formula & system & theory & remark & result \\
\hline
amorphous InGaZnO4 (a-InGaZnO4) & Ga atom (bonded to 4 O; 2.81 Å from the defect) at interstitial H (charge -1; as a hydroxyl; nearest metals Zn at 2.6 Å, Ga at 2.7 Å, In at 2.7 Å, Zn at 2.8 Å and Ga at 2.8 Å) & LAK on r²SCAN geometries & such values missed their lab check; a learned potential made the glass; metals trap two of the electrons, and in HSE06 such forms are almost never as stable as charge +1 & nuclear quadrupole coupling constant C_Q of ⁷¹Ga 17.2 MHz \\
amorphous gallium zinc oxide with an atomic Ga:Zn ratio of 1:1 & Ga atom (bonded to 4 O at 1.78 to 1.85 Å), non-defective cell, melt-quench realization 1 & r²SCAN with semicore states & such values missed their lab check; a learned potential made the glass & nuclear quadrupole coupling constant C_Q of ⁷¹Ga -17.1 MHz \\
In-Ga-Zn oxide (amorphous, 2:2:1 metal atomic ratio) & Ga atom (bonded to 4 O; 3.90 Å from the defect) at interstitial H (charge -1; as a hydroxyl; nearest metals In at 2.6 Å, In at 2.8 Å, In at 2.9 Å, Ga at 3.0 Å and In at 3.1 Å) & HSE06 on r²SCAN geometries & such values missed their lab check; a learned potential made the glass; the structure isn't a minimum in HSE06; metals trap two of the electrons, and in HSE06 such forms are almost never as stable as charge +1; includes a lasting rearrangement of the glass & nuclear quadrupole coupling constant C_Q of ⁷¹Ga 16.2 MHz \\
In-Ga-Zn oxide (amorphous, 1:4:1 metal atomic ratio) & Ga atom (bonded to 4 O; 3.74 Å from the defect) at an O vacancy holding one H (charge -1; as H on metal; the missing O was bonded to 1 In and 2 Ga; nearest metals Ga at 1.4 Å, In at 1.9 Å, Ga at 2.1 Å, In at 3.4 Å and Ga at 3.5 Å) & LAK on r²SCAN geometries & such values missed their lab check; a learned potential made the glass; metals trap two of the electrons, and in HSE06 such forms are almost never as stable as charge +1 & nuclear quadrupole coupling constant C_Q of ⁷¹Ga -15.9 MHz \\
In-Ga-Zn oxide (amorphous, 3:2:1 metal atomic ratio) & Ga atom (bonded to 4 O; 3.08 Å from the defect) at interstitial H (charge +1; as a hydroxyl; nearest metals Ga at 2.4 Å, Zn at 2.5 Å, Ga at 3.1 Å, In at 3.2 Å and Zn at 3.7 Å) & r2SCAN & such values missed their lab check; a learned potential made the glass & nuclear quadrupole coupling constant C_Q of ⁷¹Ga 9.6 MHz; EFG tensor asymmetry 0.69 \\
In-Ga-Zn oxide (amorphous, 1:1:2 metal atomic ratio) & Ga atom (neighbours O at 1.81, 1.88 and 1.96 Å; H at 1.57 Å; nearest metal Zn at 2.79 Å; 1.57 Å from the defect) at an O vacancy holding two H (charge 0; as two H on metals; the missing O was bonded to 1 In, 1 Ga and 2 Zn; nearest metals In at 1.9 Å, Zn at 2.4 Å, Zn at 2.4 Å, Ga at 2.7 Å and Zn at 3.4 Å) & r2SCAN & such values missed their lab check; a learned potential made the glass; includes a lasting rearrangement of the glass & nuclear quadrupole coupling constant C_Q of ⁷¹Ga 28.3 MHz; EFG tensor asymmetry 0.45 \\
In-Ga-Zn oxide (amorphous, 1:3:2 metal atomic ratio) & Ga atom (bonded to 4 O; to 5 O without the defect; 2.33 Å from the defect) at an O vacancy holding one H (charge +1; as H on metal; the missing O was bonded to 3 Ga and 1 Zn; nearest metals Ga at 1.8 Å, Ga at 2.2 Å, Ga at 2.3 Å, Zn at 2.3 Å and Ga at 2.9 Å) & HSE06 on r²SCAN geometries & such values missed their lab check; a learned potential made the glass & nuclear quadrupole coupling constant C_Q of ⁷¹Ga 11.3 MHz \\
amorphous In-Ga oxide (In:Ga = 1:1) & Ga atom (bonded to 5 O; 2.16 Å from the defect) at an O vacancy holding one H (charge +1; as H on metal; the missing O was bonded to 1 In and 2 Ga; nearest metals Ga at 1.8 Å, Ga at 2.2 Å, In at 2.5 Å, Ga at 2.8 Å and In at 3.6 Å) & r2SCAN & such values missed their lab check; a learned potential made the glass & nuclear quadrupole coupling constant C_Q of ⁷¹Ga 28.4 MHz; EFG tensor asymmetry 0.71 \\
amorphous gallium zinc oxide with an atomic Ga:Zn ratio of 1:2 & Ga atom (bonded to 4 O; 2.81 Å from the defect) at interstitial H (charge -1; as H on metal; nearest metals Zn at 1.7 Å, Zn at 1.7 Å, Zn at 2.8 Å, Ga at 2.8 Å and Zn at 3.1 Å) & HSE06 on r²SCAN geometries & such values missed their lab check; a learned potential made the glass; usually not the lowest form at this charge & nuclear quadrupole coupling constant C_Q of ⁷¹Ga 30.7 MHz \\
amorphous gallium zinc oxide with an atomic Ga:Zn ratio of 2:1 & Ga atom (with a share of the trapped electrons; neighbours O at 1.87, 1.89 and 1.97 Å; nearest metal Ga at 2.38 Å; 3.97 Å from the defect) at interstitial H (charge -1; as a hydroxyl; nearest metals Ga at 2.4 Å, Ga at 2.4 Å, Ga at 2.5 Å, Ga at 2.5 Å and Ga at 2.6 Å) & r2SCAN & such values missed their lab check; a learned potential made the glass; metals trap two of the electrons, and in HSE06 such forms are almost never as stable as charge +1 & nuclear quadrupole coupling constant C_Q of ⁷¹Ga 29.5 MHz; EFG tensor asymmetry 0.33 \\
amorphous Ga2O3 (a-Ga2O3) & Ga atom (neighbours O at 1.87, 1.88, 1.93, 1.98 and 2.02 Å; nearest metal Ga at 2.82 Å; 2.64 Å from the defect) at interstitial H (charge +1; as a hydroxyl; nearest metals Ga at 2.5 Å, Ga at 2.6 Å, Ga at 2.9 Å, Ga at 3.0 Å and Ga at 3.3 Å) & HSE06 on r²SCAN geometries & such values missed their lab check; a learned potential made the glass & nuclear quadrupole coupling constant C_Q of ⁷¹Ga -13.8 MHz; EFG tensor asymmetry 0.11 \\
In-Ga-Zn oxide (amorphous, 2:1:1 metal atomic ratio) & Ga atom (bonded to 4 O; 2.33 Å from the defect) at interstitial H (charge -1; as a hydroxyl; nearest metals Ga at 2.3 Å, Zn at 2.5 Å, In at 2.7 Å, In at 2.8 Å and Zn at 2.8 Å) & r2SCAN & such values missed their lab check; a learned potential made the glass; it may ionize in a larger cell; metals trap two of the electrons, and in HSE06 such forms are almost never as stable as charge +1; includes a lasting rearrangement of the glass & nuclear quadrupole coupling constant C_Q of ⁷¹Ga 22.7 MHz; EFG tensor asymmetry 0.09 \\
amorphous indium gallium oxide with an atomic In:Ga ratio of 3:1 & Ga atom (bonded to 4 O; 3.42 Å from the defect) at interstitial H (charge -1; as H on metal; nearest metals In at 1.8 Å, In at 1.9 Å, Ga at 3.1 Å, In at 3.2 Å and In at 3.4 Å) & r2SCAN & such values missed their lab check; a learned potential made the glass; usually not the lowest form at this charge; includes a lasting rearrangement of the glass & nuclear quadrupole coupling constant C_Q of ⁷¹Ga 14.2 MHz; EFG tensor asymmetry 0.43 \\
In-Ga-Zn oxide (amorphous, 1:1:4 metal atomic ratio) & Ga atom (bonded to 4 O; 3.19 Å from the defect) at interstitial H (charge -1; as H on metal; nearest metals Zn at 1.6 Å, Zn at 1.7 Å, Zn at 2.9 Å, Ga at 3.2 Å and In at 3.5 Å) & LAK on r²SCAN geometries & such values missed their lab check; a learned potential made the glass; usually not the lowest form at this charge; includes a lasting rearrangement of the glass & nuclear quadrupole coupling constant C_Q of ⁷¹Ga 19.5 MHz \\
amorphous indium gallium oxide with an atomic In:Ga ratio of 2:1 & Ga atom (bonded to 4 O; 3.54 Å from the defect) at an O vacancy (charge +2; the missing O was bonded to 3 In and 1 Ga; nearest metals Ga at 2.1 Å, In at 2.4 Å, In at 2.6 Å, Ga at 3.2 Å and In at 3.3 Å) & HSE06 on r²SCAN geometries & such values missed their lab check; a learned potential made the glass & nuclear quadrupole coupling constant C_Q of ⁷¹Ga 22.7 MHz \\
amorphous indium gallium oxide with an atomic In:Ga ratio of 1:5 & Ga atom (bonded to 4 O at 1.81 to 1.90 Å), non-defective cell, melt-quench realization 1 & LAK on r²SCAN geometries & such values missed their lab check; a learned potential made the glass & nuclear quadrupole coupling constant C_Q of ⁷¹Ga 21.6 MHz \\
In-Ga-Zn oxide (amorphous, 1:2:1 metal atomic ratio) & Ga atom (bonded to 4 O; to 5 O without the defect; 3.78 Å from the defect) at an O vacancy holding one H (charge -1; as H on metal; the missing O was bonded to 2 In and 1 Ga; nearest metals Ga at 1.6 Å, In at 1.9 Å, In at 2.3 Å, In at 3.2 Å and Zn at 3.3 Å) & r2SCAN & such values missed their lab check; a learned potential made the glass; metals trap two of the electrons, and in HSE06 such forms are almost never as stable as charge +1 & nuclear quadrupole coupling constant C_Q of ⁷¹Ga 21.3 MHz; EFG tensor asymmetry 0.87 \\
amorphous gallium zinc oxide with an atomic Ga:Zn ratio of 5:1 & Ga atom (bonded to 5 O at 1.86 to 2.06 Å), non-defective cell, melt-quench realization 2 & HSE06 on r²SCAN geometries & such values missed their lab check; a learned potential made the glass & nuclear quadrupole coupling constant C_Q of ⁷¹Ga -17.8 MHz \\
In-Ga-Zn oxide (amorphous, 1:3:6 metal atomic ratio) & Ga atom (with a share of the trapped electrons; neighbours O at 1.82, 1.90 and 1.92 Å; nearest metal Ga at 2.36 Å; 2.64 Å from the defect) at an O vacancy (charge 0; the missing O was bonded to 1 Ga and 3 Zn; nearest metals Zn at 2.1 Å, Zn at 2.1 Å, Zn at 2.5 Å, Ga at 2.6 Å and Ga at 3.1 Å) & LAK on r²SCAN geometries & such values missed their lab check; a learned potential made the glass; the sign means little, as η is near 1 & nuclear quadrupole coupling constant C_Q of ⁷¹Ga -23.0 MHz; EFG tensor asymmetry 0.92 \\
In-Ga-Zn oxide (amorphous, 3:1:1 metal atomic ratio) & Ga atom (bonded to 5 O at 1.85 to 2.06 Å), non-defective cell, melt-quench realization 3 & r2SCAN & such values missed their lab check; a learned potential made the glass & nuclear quadrupole coupling constant C_Q of ⁷¹Ga 16.3 MHz; EFG tensor asymmetry 0.86 \\
In-Ga-Zn oxide (amorphous, 4:1:1 metal atomic ratio) & Ga atom (bonded to 4 O; 3.94 Å from the defect) at an O vacancy holding two H (charge +2; as one H on metal and a hydroxyl; the missing O was bonded to 3 In and 1 Ga; nearest metals In at 2.2 Å, In at 2.2 Å, In at 2.3 Å, Ga at 2.4 Å and In at 3.1 Å) & LAK on r²SCAN geometries & such values missed their lab check; a learned potential made the glass & nuclear quadrupole coupling constant C_Q of ⁷¹Ga 12.9 MHz \\